{"compound": "Mo (molybdenum)", "space_group": "#229", "system": "under uniaxial tension along [111], all other stress components relaxed", "method": "r²SCAN", "true axial stress σt under 1% tensile strain [GPa]": 2.58, "true axial stress σt under 2.5% tensile strain [GPa]": 6.25, "true axial stress σt under 5% tensile strain [GPa]": 11.6, "true axial stress σt under 7.5% tensile strain [GPa]": 16.1, "true axial stress σt under 10% tensile strain [GPa]": 19.5, "true axial stress σt under 12.5% tensile strain [GPa]": 22.0}
{"compound": "TaN (tantalum mononitride)", "space_group": "#187", "system": "WC structure, under uniaxial tensile stress along [0001]", "method": "RPBE", "remark": "past the first instability in r2SCAN", "true axial stress σt under 32.5% tensile strain [GPa]": 104.7, "true axial stress σt under 35% tensile strain [GPa]": 103.3, "true axial stress σt under 37.5% tensile strain [GPa]": 100.5}